transition-state theory on RPBE with r²SCAN+rVV10's prefactor run on a single Cu adatom on Cu(110) under 3% of biaxial tension (remark: not checked against measurements; the prefactor is assumed, and may be tenfold off) finished: adatom-surface atom exchange rate per path at 25 °C = 4.4e+06 s⁻¹, adatom-surface atom exchange rate per path at 100 °C = 6.2e+07 s⁻¹, adatom-surface atom exchange rate per path at 250 °C = 1.3e+09 s⁻¹, adatom-surface atom exchange rate per path at 400 °C = 6.6e+09 s⁻¹
transition-state theory on RPBE with r²SCAN+rVV10's prefactor run on isolated Mo adatom on W(110) with 25% Ni in the top layer (remark: not checked against measurements; the added element's arrangement is assumed; the prefactor is assumed, and may be tenfold off) finished: adatom-surface atom exchange rate per path at 25 °C = 1.2e-10 s⁻¹, adatom-surface atom exchange rate per path at 100 °C = 3.9e-06 s⁻¹, adatom-surface atom exchange rate per path at 250 °C = 0.54 s⁻¹, adatom-surface atom exchange rate per path at 400 °C = 380 s⁻¹